r2SCAN run on rubidium vanadium arsenide (Rb2VAs2) (No. 72) finished: largest local spin magnetic moment μ_spin = 1.435 Bohr magnetons
HSE06 run on Mg2Mn2Te3Se (No. 42) (remark: not the ground state) finished: largest local spin magnetic moment μ_spin = 4.488 Bohr magnetons
LDA run on VOF3, neutral O vacancy in a sheet, 40-atom cell (remark: doubtful: differences from other cells or methods may come from unequal k-meshes, smearings or other settings) finished: largest local spin magnetic moment μ_spin = 1.805 Bohr magnetons
PBEsol run on rubidium copper trichloride (No. 15) finished: largest local spin magnetic moment μ_spin = 0.506 Bohr magnetons
PBEsol run on Sr2Bi2NiTe2O12 (R-3) finished: largest local spin magnetic moment μ_spin = 1.526 Bohr magnetons
HISS run on NiAsO4 (No. 109) finished: largest local spin magnetic moment μ_spin = 1.079 Bohr magnetons
HISS run on vanadium tin sulfide (VSnS4) (No. 74) finished: largest local spin magnetic moment μ_spin = 1.696 Bohr magnetons
r2SCAN+rVV10 run on AgCuAsO4 (No. 82) finished: largest local spin magnetic moment μ_spin = 0.655 Bohr magnetons